DFT results

* Al_Zn near the a-Al₂O₃/a-InGaZn₄O₇ interface, 6.7 Å into the a-InGaZn₄O₇ from interface 1: DFT (r2SCAN) (remark: one site in one model; shallow levels aren't counted) thermodynamically stable charge state for all Fermi levels in the gap of amorphous InGaZn₄O₇ 1 e
* transition state of the gas-phase reaction Si(CH3)3(N(CH3)2) + Si(OCH3)(OSiH3)3 → Si(CH3)3(OCH3) + Si(OSiH3)3(N(CH3)2), singlet path; second reactant: a molecular model of a methoxy group; surface modeled: silica: ωB97X-D3(BJ) length of the breaking Si–N bond 2.04 Å, Mayer bond order of the breaking Si–N bond 0.61, length of the breaking Si–O bond 1.85 Å, Mayer bond order of the breaking Si–O bond 0.69, r(Si–O) for the bond being formed 1.88 Å, forming-bond Si-O Mayer BO 0.61
* wurtzite AlN co-doped with Mg (25% of cation sites) and Ta (12.5% of cation sites), (0001) film, equibiaxial strain +2%, one SQS realization, cell contents Al₃₀Mg₁₂Ta₆N₄₈: r2SCAN+rVV10 (remark: the same calculation in HSE06 missed its lab check) calculated band gap (counting any defect levels) 2.02 eV
* cubic diamond (carbon), interstitial vanadium atom, ground-state configuration along the migration path: hybrid DFT (HSE06) (remark: a rival form or path lies close; the same calculation in r2SCAN missed its lab check) lowest principal elastic dipole moment at charge 0 (positive sign: defect expands the lattice) 20.5 eV, intermediate principal elastic dipole component, charge 0 (sign convention: positive = expansive) 46.4 eV, maximum eigenvalue of the elastic dipole tensor P_ij for q = 0 (positive = expansive) 96.0 eV